Computed values

Within r2SCAN molecular dynamics, one impact of a neutral 25 eV Ne atom on Si(100)-(2×1), with one H on each dimer atom (incident along the normal, on a line that passes 1.92 Å from Si 1.2 Å below the top and 0.14 Å from Si 2.5 Å below the top, slab at 0 K, depths below the host's highest atom, negative above it) (remark: one trajectory, not a mean) is found to have a potential energy change at 0.8 fs of -0.01 eV, a potential energy change at 5 fs of 0.00 eV, a potential energy change at 9.2 fs of 0.09 eV, a potential energy change at 13.5 fs of 0.59 eV, a potential energy change at 17.8 fs of 2.59 eV and a potential energy change at 22.4 fs of 7.88 eV.

Within r2SCAN molecular dynamics, one impact of a neutral 35 eV Ar atom on bare MgO(100) (incident along the normal, aimed at a point 0.1 Å from the highest atom, which is O, on a line that passes 0.09 Å from O at the top and 0.10 Å from Mg 2.1 Å below the top, slab at 0 K, depths below the host's highest atom, negative above it) (remark: the total energy wasn't well conserved; one trajectory, not a mean) is found to have a potential energy change at 1 fs of -0.03 eV, a potential energy change at 6 fs of 0.09 eV, a potential energy change at 11 fs of 1.25 eV, a potential energy change at 16.3 fs of 7.41 eV, a potential energy change at 19.9 fs of 12.31 eV and a potential energy change at 23.9 fs of 15.45 eV.

The recoil ejection of Al from the surface of AlN(10-10) slab whose top Al atoms each carry one F and whose top N atoms each carry one H (Al atom 2.45 Å below the topmost atom, with 4 Al-N bonds to the surface, 23.61 eV recoil along the outward surface normal, 0.93 nm² cell, 0 K, single trajectory) was studied in r2SCAN molecular dynamics, where its potential energy change at 4.21 fs equals 2.04 eV, its potential energy change at 8.71 fs equals 4.15 eV, its potential energy change at 12.7 fs equals 4.79 eV, its potential energy change at 17.81 fs equals 6.56 eV, its potential energy change at 23.41 fs equals 9.51 eV and its potential energy change at 28.55 fs equals 11.28 eV.

One impact of a neutral 5 eV F atom on single free layer of graphene (incident along the normal, aimed at a point 0.1 Å from the highest C atom, on a line that passes 0.10 Å from C at the top and 1.36 Å from C at the top, slab at 0 K, depths below the host's highest atom, negative above it) was studied in r2SCAN molecular dynamics (remark: the total energy wasn't well conserved; one trajectory, not a mean), where its potential energy change at 1.1 fs equals -1.29 eV, its potential energy change at 8.9 fs equals -1.56 eV, its potential energy change at 16.7 fs equals -1.40 eV, its potential energy change at 24.7 fs equals 3.11 eV, its potential energy change at 32.6 fs equals 0.40 eV and its potential energy change at 53 fs equals 1.33 eV.

Within r2SCAN molecular dynamics, the recoil ejection of OH from the surface of chlorinated α-Al2O3(0001), with 5.1 terminal Cl and 5.1 bridging OH per nm² (kick along the outward normal to the group OH as a whole, which has 3 O-Al bonds to the surface and whose O lies 2.63 Å below the highest atom, 1.37 nm² cell at 0 K, one trajectory after a recoil of 10.66 eV) is found to have a potential energy change at 4.97 fs of 1.02 eV, a potential energy change at 10.11 fs of 3.11 eV, a potential energy change at 16.09 fs of 5.63 eV, a potential energy change at 24.46 fs of 6.75 eV, a potential energy change at 36.46 fs of 7.07 eV and a potential energy change at 49.96 fs of 8.10 eV.

Within r2SCAN molecular dynamics, one impact of a neutral 25 eV O atom on monoclinic-phase HfO2(-111) without adsorbates (normal incidence, impact parameters 0.80 Å to O (1.2 Å deep) and 1.59 Å to Hf (1.2 Å deep), slab at 0 K, depth measured from the topmost host atom, positive inward) (remark: one trajectory, not a mean) is found to have a potential energy change at 19.4 fs of 7.55 eV, a potential energy change at 23.8 fs of 4.54 eV, a potential energy change at 40.4 fs of 7.79 eV, a potential energy change at 70.1 fs of 15.08 eV, a potential energy change at 105.3 fs of 13.73 eV and a potential energy change at 218.6 fs of 9.43 eV.

Within r2SCAN molecular dynamics, the recoil ejection of F from the surface of GaN(0001) partially F-terminated, 3 F to every 4 top-layer Ga (5.735 eV F recoil perpendicular to and away from the surface, outermost site, 1 F–Ga surface bond, cell area 1.05 nm², 0 K, one run) is found to have a potential energy change at 7.38 fs of 1.39 eV, a potential energy change at 16.32 fs of 2.95 eV, a potential energy change at 25.64 fs of 3.86 eV, a potential energy change at 39.69 fs of 4.51 eV and a potential energy change at 56.3 fs of 4.86 eV.

The recoil ejection of O from the surface of bare bixbyite Y2O3(111) (O atom 1.36 Å below the topmost atom, with 4 O-Y bonds to the surface, 11.09 eV recoil along the outward surface normal, 1.94 nm² cell, 0 K, single trajectory) was studied in r2SCAN molecular dynamics, where its potential energy change at 4.7 fs equals 0.47 eV, its potential energy change at 9.56 fs equals 1.63 eV, its potential energy change at 13.92 fs equals 3.08 eV, its potential energy change at 19.81 fs equals 4.97 eV, its potential energy change at 26.75 fs equals 6.42 eV and its potential energy change at 33.46 fs equals 7.28 eV.